Calculations on tetradymite-type Bi2SeTe2 (R-3m) with r2SCAN+D3(BJ)-ATM yield a calculated largest eigenvalue gap in the neighborhood of the Fermi level of 0.580 eV and a calculated HOMO-LUMO gap of 0.580 eV. When it is measured, the band gap is 0.29 eV (maximum of Bi2Te3-Bi2Se3 solid solutions, near this composition).
Calculations on the neutral oxygen vacancy (VO) (site 4 of 4) in ordered Sn0.25Ge0.75O2 (P2/m) (48-atom simulation cell) with revPBE0 yield a calculated largest eigenvalue gap in the neighborhood of the Fermi level of 2.782 eV and a calculated HOMO-LUMO gap of 2.782 eV.
With HSE06, we obtain for Ag2CdSe4Si (I-42m) a calculated largest eigenvalue gap in the neighborhood of the Fermi level of 1.383 eV and a calculated HOMO-LUMO gap of 1.383 eV.
Calculations on rubidium-site cesium (CsRb) in H2O2PRb (Pnma) (12.5% Cs substitution) with LAK yield a calculated largest eigenvalue gap in the neighborhood of the Fermi level of 5.526 eV and a calculated HOMO-LUMO gap of 5.526 eV.